DFT results

At the HSE06 level, Ag2 O4 Zn1 in I41/a shows an electronic contribution to the dielectric constant of 8.28, a refr. index of 2.88, a birefringence Δn of 0.499, a below-bandgap Fresnel reflectance of 0.234 and an electronic polarisability of 13.7 Å³ per formula unit.

According to r2SCAN+rVV10, CaAl2Te4 in P4/nbm (at 300 K) has a median mean free path of heat carriers of 17 nm, a median speed of heat-carrying phonons of 1.9 km s⁻¹ and a κ-weighted median phonon relaxation time of 8.6 ps.

According to r2SCAN+rVV10 and r2SCAN, 2H-MoSe2 in P63/mmc has a frequency of the strongest IR mode of 287 cm⁻¹, a maximum IR mode intensity of 83.1 km/mol, a ΣI_IR of 90.1 km/mol and a frequency of the highest polar LO mode of 355 cm⁻¹.

According to r²SCAN, B5 Cu1 O10 Tm1 in Ibam (at 600 K) has a median velocity of phonons carrying heat along the best-conducting direction of 2.9 km s⁻¹ and a median relaxation time τ of the heat carriers in the direction of maximum thermal conductivity of 0.92 ps.